Computed values

According to r2SCAN-L, Co₁₂HfTiSi₈ (#187) has a computed band gap of 0.00 eV.
According to vdW-DF2, the (110) facet of K₂VBr₆ (#12) (11.7 Å thick) (remark: doubtful: the gap is so narrow that the bands may be crossed or inverted) has a computed band gap of 0.08 eV.
According to DFT-PBEsol, Ti4Fe2Ir4Pd2ZnGa3 (Fmm2) has a net magnetic moment of 0.06 μB per atom.
According to N12, silver incorporated on the molybdenum sublattice (Ag_Mo) (next to 4 Nb and 4 W) in Nb₃W₂Mo₄ (#164) (1 of 16 replaced) has a density of states within about 0.4 eV of the Fermi level of 0.600 states/eV per atom.
According to DFT-PBEsol, HgZnS₂ (#33) has a transverse speed of sound in a polycrystal of 1.954 km/s and an elastic Debye temperature of 233.3 K.
According to DFT (r2SCAN), Hg₃STe₂ (#44) has a lattice constant a of 4.508 Å, a lattice constant b of 13.54 Å, a lattice constant c of 6.309 Å, a density of 7.667 g/cm³, a mean distance to the nearest neighbour of 2.662 Å and a shortest distance between two atoms of 2.560 Å.
At the DFT (r2SCAN) level, the (001) facet of IrPTe (#14) (9.1 Å thick) shows a mean distance to the nearest neighbour of 2.378 Å, a distance between the film's outermost nuclei of 7.286 Å and a shortest distance between two atoms of 2.256 Å.
According to DFT-PBEsol, Pb₅TeSe₄ (#2) has a computed band gap of 0.28 eV.
At the DFT (r2SCAN) level, AlSiS₃ (#162) shows an elastic constant C33 of 107.5 GPa, an elastic constant C44 of 40.04 GPa, a Poisson's ratio (Hill average) of 0.233, a longitudinal speed of sound in a polycrystal of 7.316 km/s, a transverse speed of sound in a polycrystal of 4.316 km/s and an elastic Debye temperature of 531.0 K.
According to DFT-PBEsol, hydrogen incorporated on the oxygen sublattice (H_O) (site 1 of 3) in Bi₂SO₆ (#15) (4.17% H doping) has a computed widest gap near the Fermi level of 2.254 eV and a computed gap between filled and empty levels of 0.329 eV.
At the DFT (r2SCAN) level, Ba4GeP (P4/mmm) (remark: doubtful: the average over energy may be far from the value at the Fermi level itself, and can even change the other way) shows a density of states within about 0.4 eV of the Fermi level of 0.530 states/eV per atom.
At the DFT (r2SCAN) level, Ba3Ni2RuIr3As6 (F222) shows a volume of 21.1 Å³ per atom.
At the DFT (r2SCAN) level, chlorine incorporated on the sulfur sublattice (Cl_S) (site 1 of 2) in CsCoS₂ (#71) (1 of 16 replaced) shows a lattice constant a of 5.358 Å, a lattice constant b of 7.271 Å, a lattice constant c of 12.15 Å, a mean distance from the doped site to its 2 nearest neighbours of 2.359 Å and a change in volume per atom of 0.437 %.
At the r2SCAN+rVV10 level, the (010) facet of NbCoB₂ (#62) (4.7 Å thick) shows a work function of 4.61 eV.
At the DFT (r2SCAN) level, selenium incorporated on the arsenic sublattice (Se_As) (site 2 of 2) in In₄P₂AsSb (#8) (1 of 6 replaced) shows a lattice constant a of 7.531 Å, a lattice constant b of 4.347 Å, a lattice constant c of 28.34 Å, a mean distance from the doped site to its 4 nearest neighbours of 2.762 Å and a change in volume per atom of 0.669 %.
At the PET-OMat-S (machine-learned potential) level, the (10-10) facet of Mg₃Pd₂Ag₃ (#189) (18.8 Å thick) shows a surface energy of 1.08 J/m².